{"compound": "diamond (111) (H-terminated apart from the reacting site)", "system": "reaction Cl* → Cl(g) (desorption of a radical) at a surface C atom, neighbouring C site occupied by H, cell area 0.88 nm²", "method": "r²SCAN+rVV10", "remark": "not checked against measurements", "desorption energy [eV]": 3.74}